First-principles data

Crystal & System & Method & Remark & Result \\
\hline
a Ga vacancy near the interface of pseudomorphic Al0.25Ga0.75N on GaN(0001) & 3.5 Å into the Al0.25Ga0.75N from interface 2, the N face, (000-1), of GaN against Al0.25Ga0.75N, at a site bonded to 4 N & TASK & one site in one model; the same calculation in HSE06 missed its lab check & Hubbard U of the defect level, U_eff, with q = -1 as the middle charge state 0.38 eV; Hubbard U of the defect level, U_eff, with q = -2 as the middle charge state 0.41 eV \\
nitrogen substituting for oxygen in amorphous indium gallium oxide with In:Ga = 1:5 & mean of the values at the individual sites & HSE06 hybrid DFT & a learned potential made the glass; not checked against measurements, and a related check on crystals missed; a single hole may be bound too weakly & effective electron–electron correlation energy U 0.15 eV \\
interstitial hydrogen near the interface of a HfO2/SiO2 stack on Si0.75Ge0.25(001) strained to the Si lattice & 0.1 Å into the Si0.75Ge0.25 from interface 1, the upper (001) face of Si0.75Ge0.25 against SiO2, bonded to 1 Ge + 1 Si at charge +1, bonded to 1 Si at charge -1 & HISS & one site in one model; the same calculation in HSE06 missed its lab check & Hubbard U of the defect level, U_eff, with q = 0 as the middle charge state 0.41 eV \\
N_O near the a-SiO2/a-InGaZnO4 interface & 2.5 Å from interface 1 in a-InGaZnO4, coordinated by 1 Ga, 1 In and 1 Zn & HSE06 hybrid DFT & one site in one model; a nearby site is lower; a lower state of another sort isn't counted; includes a wider rearrangement of the stack; not converged with the cell's size; an unsure charge correction; this method missed its lab check & Hubbard U of the defect level, U_eff, with q = +3 as the middle charge state -0.57 eV \\
molecular O2 interstitial defect in amorphous GaZnO (Ga/Zn = 5/1) & at a void-edge site hosting molecular O2 (S = 1) at q = 0, neither O coordinated to a metal & HISS & a learned potential made the glass; not checked against measurements, and a related check on crystals missed; one site in one model & effective electron–electron correlation energy U 0.08 eV \\
oxygen interstitial near the heterointerface of an amorphous HfO2 film on amorphous InGaZnO4 & amorphous InGaZnO4 layer, 4.5 Å away from interface 2, bonded to 2 oxygen when the charge is +2, and to 1 indium and 2 zinc when it is -2 & HSE06 hybrid DFT & one site in one model; not converged with the cell's size; its depth differs with its charge; this method missed its lab check & Hubbard U of the defect level, U_eff, with q = 0 as the middle charge state 0.43 eV \\
C interstitial near the nitrided SiO2/4H-SiC interface on the polar faces & 5.4 Å into the 4H-SiC from interface 2, the C face, (000-1), of 4H-SiC against nitrided SiO2, bonded to 1 C + 2 Si at charge +2, bonded to 4 Si at charge -2 & HSE06 hybrid DFT & one site in one model; the defect moves or rebonds away from this site; its depth differs with its charge; this method missed its lab check & Hubbard U of the defect level, U_eff, with q = -1 as the middle charge state 0.27 eV \\
near-interface oxygen vacancy in a-HfO2/a-In2O3 & a-In2O3 side, 0.6 Å from interface 1, local coordination 1 Hf + 2 In & TASK & one site in one model; a lower state of another sort isn't counted; a lower structure may be missing; the same calculation in HSE06 missed its lab check & Hubbard U of the defect level, U_eff, with q = +1 as the middle charge state -0.78 eV \\
N_O near the SiO2/GaN heterointerface on the polar faces & a-SiO2/GaN(000-1) N-face, interface 2, 2.6 Å into the a-SiO2, site bonded to 2 Si & TASK & one site in one model; includes a wider rearrangement of the stack; not converged with the cell's size; the same calculation in HSE06 missed its lab check & Hubbard U of the defect level, U_eff, with q = +2 as the middle charge state -0.12 eV; Hubbard U of the defect level, U_eff, with q = +1 as the middle charge state 0.26 eV \\
O interstitial defect near the Al2O3–Al0.25Ga0.75N(0001) interface & 0.5 Å into the Al0.25Ga0.75N from interface 1, the Ga face, (0001), of Al0.25Ga0.75N against Al2O3, bonded to 1 Al + 3 Ga at charge +2, bonded to 1 Al + 2 Ga at charge -2 & HISS & one site in one model; includes a wider rearrangement of the stack; the defect moves or rebonds away from this site; the same calculation in HSE06 missed its lab check & Hubbard U of the defect level, U_eff, with q = +1 as the middle charge state 0.60 eV \\
N on O's site near the interface of amorphous Al2O3 on amorphous In3GaZn2O8 & 0.1 Å into the amorphous In3GaZn2O8 from interface 1, at a site bonded to 1 Al + 1 Ga + 1 In & HISS & one site in one model; includes a wider rearrangement of the stack; not converged with the cell's size; its depth differs with its charge; the same calculation in HSE06 missed its lab check & Hubbard U of the defect level, U_eff, with q = +1 as the middle charge state -1.22 eV \\
extra N atom at an interstitial site near the SiO2/Si3N4 interface & d = 1.1 Å into a-SiO2 (interface 2), coordination 1 N + 1 Si for charge +1 and 3 Si for charge -3 & r2SCAN meta-GGA & one site in one model; its depth differs with its charge; the same calculation in HSE06 missed its lab check & Hubbard U of the defect level, U_eff, with q = 0 as the middle charge state -0.98 eV \\